DFT results

According to r²SCAN+rVV10 with HSE06 band edges, Li on Cd's site in Cd3BeTe4 (I-42m) (site 2a at 0 0 0) has a transition level above valence band (0/-1) of 0.06 eV and a transition level below conduction band (0/-1) of 2.01 eV. At the HSE level, indium at the cadmium position (In_Cd) in tetragonal Cd3BeS4 (I-42m, No. 121) (site 4d at 0 0.5 0.25) (remark: further charges may be stable) shows a transition level above valence band (+1/0) of 2.67 eV and a transition level below conduction band (+1/0) of 0.04 eV. According to r²SCAN, the (0001) surface of trigonal Zr10Ga6N (P-31m, No. 162) (3 Ga termination above 3 Zr) has a work function of 4.3 eV. According to r²SCAN, a chemically disordered alloy of Hf0.625Mo0.375O2 (P2_1/c, No. 14) has a volume of 11 Å³/atom. At the r²SCAN level, a self-trapped electron in wurtzite ZnS (P63mc) (remark: no self-trapped carrier was found) shows a trapping energy of 0.00 eV. According to r²SCAN, Ba5Mg2 (Ibam) has a nearest neighbours (Ba–Mg) of 3.77 Å. At the r²SCAN with HSE06 band edges level, carbon at the silicon position (C_Si) in alpha-Si3N4 (site 6c at 0.08 0.51 0) shows an emission width at 300 K (hole capture at charge -1) of 0.71 eV. According to HSE, fluorine at the oxygen position (F_O) in zircon-type ScAsO4 has a transition level above valence band (+1/-1) of 3.74 eV and a transition level below conduction band (+1/-1) of 2.26 eV. According to r²SCAN, Hf in dilute solid solution in orthorhombic Sr2Cu2O5 (Pbam, No. 55) (remark: it replaces Sr; with a chemical potential of -5.33 eV for the replaced atom) has a heat of solution from its element of -9.97 eV. At the r²SCAN+rVV10 level, monoclinic In3BiTe (P2_1/m, No. 11) shows a volume of 32 Å³/atom. At the r²SCAN level, Ru in dilute solid solution in delta-VN (remark: it replaces V) shows a heat of solution at saturation of 2.66 eV, a change of volume of 2.5 Å³ per solute atom and a solute moment of 0.1 μB. At the r²SCAN level, the (010) surface of ZnBe2S3 (Fdd2) (ending in ZnBeS2 over S, from the bulk band edges) shows an ionization energy of 6.4 eV.